Q: What does ωB97M-V//ωB97X-D3(BJ) give for NiOF⁻(g) → NiF⁻(g) + O(g) (remark: not checked against measurements; unsure, as CCSD(T) disagrees; a ground state's spin is unsure; an electronic state is unsure)?
A: The 0 K dissociation energy is 5.40 eV.

Q: What does ωB97M-V//ωB97X-D3(BJ) give for NiO(OH)⁻(g) → NiO(g) + OH⁻(g) (remark: not checked against measurements)?
A: The 0 K dissociation energy is 4.57 eV.

Q: What does ωB97M-V//ωB97X-D3(BJ) give for the gas-phase dissociation Ta(NtBu)(NEt2)2⁺ (rearranged) → Ta(NEt2)2 + NtBu⁺ (rearranged) (remark: not checked against measurements)?
A: The 0 K dissociation energy is 6.21 eV.

Task: estimate the ωB97M-V//ωB97X-D3(BJ) result for the reaction SiHFClBr⁺(g) → SiHClBr⁺(g) + F(g) (remark: not checked against measurements).
Answer: 0 K dissociation energy 3.28 eV

Q: What does ωB97M-V//ωB97X-D3(BJ) give for the gas-phase dissociation SiOClBr⁺ → SiOBr⁺ + Cl (remark: not checked against measurements)?
A: The 0 K dissociation energy is 2.87 eV.

Q: What does ωB97M-V//ωB97X-D3(BJ) give for the gas-phase dissociation FeCpCl(CO)2⁺ → FeCp(CO)2 + Cl⁺ (remark: not checked against measurements)?
A: The 0 K dissociation energy is 8.46 eV.

Q: What does ωB97M-V//ωB97X-D3(BJ) give for the gas-phase dissociation Si(allyl)(OMe)3⁺ (rearranged) → Si(allyl)(OMe)2 + OCH3⁺ (rearranged) (remark: not checked against measurements)?
A: The 0 K dissociation energy is 3.93 eV.

Task: estimate the ωB97M-V//ωB97X-D3(BJ) result for the gas-phase dissociation nPrCHO⁺ → nPr + HCO⁺ (parent molecule: butanal) (remark: not checked against measurements).
Answer: 0 K dissociation energy 2.03 eV

Q: What does ωB97M-V//ωB97X-D3(BJ) give for the gas-phase dissociation Ru(allyl)Cl(CO)⁻ → Ru(allyl)(CO)⁻ + Cl (remark: not checked against measurements; a ground state's spin is unsure)?
A: The 0 K dissociation energy is 4.78 eV.

Task: estimate the ωB97M-V//ωB97X-D3(BJ) result for the gas-phase reaction FeCl3⁻ → FeCl2 + Cl⁻ (remark: not checked against measurements; unsure, as CCSD(T) disagrees).
Answer: 0 K dissociation energy 2.88 eV

Task: estimate the ωB97M-V//ωB97X-D3(BJ) result for the gas-phase dissociation SiFClBr2⁺ → SiClBr2 + F⁺ (remark: not checked against measurements).
Answer: 0 K dissociation energy 13.26 eV

Q: What does ωB97M-V//ωB97X-D3(BJ) give for the gas-phase dissociation InBr2I⁻ → InBr2 + I⁻ (remark: not checked against measurements)?
A: The 0 K dissociation energy is 2.04 eV.